Q: What does PET-OMat-S (machine-learned potential) give for Pt3Zn3Sn2 (space group P-6m2) (-1.5% biaxial strain in the (0001) plane)?
A: The energy relative to the unstrained cell is 2.315 meV/atom and the mean in-plane stress, positive in tension is -1.384 GPa.

Task: estimate the PBE result for GaB5N5P (space group P3m1) (-1.2% biaxial strain in the (0001) plane).
Answer: volume 7.6 Å³/atom

Task: estimate the PBE result for Ni2WSb (space group Fm-3m) (remark: without LO-TO splitting).
Answer: top optical phonon 156 cm-1

Q: What does PBEsol give for Fe5Pt3Ni2 (space group P4/mmm) (at 10 GPa)?
A: The volume is 11.9 Å³/atom.